{"formula": "ScPd6Ga2", "sg": "#12", "case": "(110) surface, 7.7-Å-thick slab", "xc": "vdW-DF-cx", "remark": "doubtful: it includes the strain energy of another functional's geometry", "surface formation energy [J m-2]": 1.71}
{"formula": "Ru2Co3Cu5", "sg": "#187", "case": "Fe_Ru, 16.7% Fe substitution", "xc": "DFT (r2SCAN)", "density of electronic states g(E) within roughly 0.4 eV on either side of the Fermi level [states/eV per atom]": 0.697, "near-E_F spin polarization [%]": -16.88, "total magnetization of the cell [Bohr magnetons]": 18.18, "largest local spin magnetic moment μ_spin [Bohr magnetons]": 2.886}
{"formula": "Hf5Ru4In", "sg": "#123", "case": "(110) surface, 9.0-Å-thick slab", "xc": "DFT (r2SCAN)", "density of electronic states g(E) within roughly 0.2 eV on either side of the Fermi level [states/eV per atom]": 0.613}
{"formula": "Pt3Pd2Zn4", "sg": "#164", "xc": "PET-OMat-S (machine-learned potential)", "volume [Å^3/atom]": 14.7}
{"formula": "K2Se5", "sg": "#12", "xc": "PET-MAD-S 1.6 (machine-learned potential)", "volume [Å^3/atom]": 29.4}
{"formula": "Pt3CdO6", "sg": "#65", "xc": "hybrid DFT (HSE06)", "computed largest spacing between adjacent energy levels near the Fermi level [eV]": 1.233, "computed E_gap (HOMO-LUMO) [eV]": 1.233}
{"formula": "WP2", "sg": "#36", "case": "C_P (5-fold site), 12.5% C substitution", "xc": "DFT (LDA)", "density of electronic states g(E) within roughly 0.4 eV on either side of the Fermi level [states/eV per atom]": 0.253}
{"formula": "Co3Pd", "case": "(0001) slab, thickness of about 8 Å, with substitution of the outermost Pd by W", "xc": "mTASK", "density of electronic states g(E) within roughly 0.2 eV on either side of the Fermi level [states/eV per atom]": 0.790, "near-E_F spin polarization [%]": -51.41, "largest local spin magnetic moment μ_spin [Bohr magnetons]": 1.919}
{"formula": "PdAgO2", "sg": "#10", "case": "neutral V_Pd (6-fold site), cell size N_atoms = 24", "xc": "DFT (r2SCAN)", "average outward displacement of the defect's nearest neighbors [Å]": 0.213, "maximum host-atom displacement Δr_max [Å]": 0.241}
{"formula": "Pd2NiAu", "sg": "#123", "case": "Hg_Au, substitution level 1/8", "xc": "DFT-PBEsol", "substitutional energy [eV]": -0.22}
{"formula": "Cs3CoH6", "sg": "#225", "case": "(110) surface, 6.2-Å-thick slab", "xc": "hybrid DFT (HSE06)", "valence band maximum below the vacuum level [eV]": 3.55}
{"formula": "Zn7S5Te2", "sg": "Cm", "case": "neutral Zn vacancy (site 3 of 7), 28-atom cell", "xc": "DFT (r2SCAN)", "average outward displacement of the defect's nearest neighbors [Å]": -0.080, "maximum host-atom displacement Δr_max [Å]": 0.236}
{"formula": "CdCa4O5", "sg": "#12", "xc": "SevenNet-l3i5 (machine-learned potential)", "Hill shear modulus [GPa]": 60.64, "Hill Young's modulus E_H [GPa]": 152.6, "frequency of the highest optical mode at Γ in the computed cell [1/cm]": 438.5, "Poisson's ratio ν_H in the Hill approximation": 0.258, "longitudinal wave velocity of the polycrystalline aggregate [km/s]": 6.679, "transverse elastic wave velocity in the polycrystal [km/s]": 3.814}
{"formula": "Ti4TaAl5", "sg": "#123", "case": "(110) surface, 7.9-Å-thick slab", "xc": "HISS", "remark": "doubtful: it includes the strain energy of another functional's geometry", "surface formation energy [J m-2]": 2.05}
{"formula": "MoSi3C4", "sg": "Cm", "case": "(010) surface, 6.1 Å film", "xc": "DFT (LDA)", "density of electronic states g(E) within roughly 0.2 eV on either side of the Fermi level [states/eV per atom]": 0.333}
{"formula": "Hf2ZrTaS8", "sg": "C2/m", "case": "sheet, 1 layer", "xc": "HSE06+D3(BJ)", "density of electronic states g(E) within roughly 0.2 eV on either side of the Fermi level [states/eV per atom]": 0.364}
{"formula": "VPd5Au2", "sg": "#139", "case": "(100) surface, 3.9-Å-thick slab", "xc": "DFT (r2SCAN)", "work function φ [eV]": 4.94}
{"formula": "Pt3Te2", "sg": "#155", "case": "(0001) surface, 10.6-Å-thick slab", "xc": "r2SCAN+SOC", "remark": "doubtful: it includes the strain energy of another functional's geometry", "surface formation energy [J m-2]": 0.90}
{"formula": "Sr2Pt3ZnGe4", "sg": "#21", "case": "Si_Ge (site 3 of 3), substitution level 1/12", "xc": "optB88-vdW", "density of electronic states g(E) within roughly 0.4 eV on either side of the Fermi level [states/eV per atom]": 0.424}
{"formula": "In2Ga4Te5Se", "case": "isolated sheet", "xc": "DFT-PBEsol", "remark": "doubtful", "electron affinity [eV]": 3.63}
{"formula": "Cr2AlC", "sg": "#160", "case": "(11-20) surface, 7.0-Å-thick slab", "xc": "DFT-PBEsol", "net magnetization [μB per atom]": 0.42}
{"formula": "GeBiTe3", "sg": "#162", "xc": "optB88-vdW", "computed largest spacing between adjacent energy levels near the Fermi level [eV]": 0.397, "computed E_gap (HOMO-LUMO) [eV]": 0.397}
{"formula": "CaBiO3", "sg": "#146", "case": "Te_Bi (site 1 of 2), substitution level 1/6", "xc": "AM05", "remark": "doubtful", "total magnetization of the cell [Bohr magnetons]": 0.000, "largest local spin magnetic moment μ_spin [Bohr magnetons]": 0.000}
{"formula": "ordered BaZnSi0.5Sn0.5", "sg": "#187", "xc": "hybrid DFT (HSE06)", "density of electronic states g(E) within roughly 0.2 eV on either side of the Fermi level [states/eV per atom]": 0.192}
{"formula": "SrSiO3", "sg": "#166", "xc": "DFT-PBEsol", "remark": "doubtful: two programs disagree under PBEsol", "hole effective mass m_h* harmonically averaged over directions [m0]": 1.334}
{"formula": "TiCo2Pt", "sg": "P4/mmm", "case": "neutral Co-on-Pt antisite, 32-atom cell, from the pure elements", "xc": "r2SCAN+rVV10", "remark": "doubtful: the cells may be in different spin or electronic states, so their differences needn't come from the stated change", "defect formation enthalpy ΔH_f [eV]": -0.75}
{"formula": "CoNiAs", "sg": "#216", "case": "(110) surface, 7.6-Å-thick slab", "xc": "DFT (LDA)", "work function φ [eV]": 5.01}
{"formula": "Al3B2N4P", "sg": "#44", "xc": "LAK", "remark": "doubtful: it includes the strain energy of another functional's geometry", "enthalpy of formation [eV atom⁻¹]": -0.87}
{"formula": "Rh2ZnIn5", "sg": "#84", "case": "(001) surface, 7.1-Å-thick slab", "xc": "DFT-PBEsol", "density of electronic states g(E) within roughly 0.2 eV on either side of the Fermi level [states/eV per atom]": 0.550}
{"formula": "Mg3Y2Cu", "sg": "#166", "case": "Fe_Cu, substitution level 1/4", "xc": "DFT-PBEsol", "density of electronic states g(E) within roughly 0.4 eV on either side of the Fermi level [states/eV per atom]": 1.041, "near-E_F spin polarization [%]": -11.53, "largest local spin magnetic moment μ_spin [Bohr magnetons]": 2.646}
{"formula": "LaCo4B", "sg": "#191", "case": "Sr_La (20-fold site), substitution level 1/6", "xc": "DFT (r2SCAN)", "density of electronic states g(E) within roughly 0.4 eV on either side of the Fermi level [states/eV per atom]": 0.807, "near-E_F spin polarization [%]": -54.78, "total magnetization of the cell [Bohr magnetons]": 25.48, "largest local spin magnetic moment μ_spin [Bohr magnetons]": 1.954}
{"formula": "CdHg2S3", "sg": "C2", "case": "Ga substituting for Hg, 1 in 8", "xc": "r2SCAN+D4", "remark": "doubtful: it includes the strain energy of another functional's geometry", "substitutional energy [eV]": 0.14}